{"formula": "wurtzite ZnO", "sg": "P63mc", "case": "Mg on Zn's site next to a vacancy of Zn, charge -1, spin 1/2, about Cs symmetry, nucleus: Zn with 4 O at 1.93 to 2.00 Å, 2.0 Å from the atom with the most spin, mean of 2 alike", "xc": "hybrid DFT (HSE06)", "remark": "the isotropic part lacks core polarization", "isotropic hyperfine coupling constant of ⁶⁷Zn [MHz]": -18.1, "⁶⁷Zn anisotropic hyperfine constant b (A∥ = a + 2b) [MHz]": -1.67}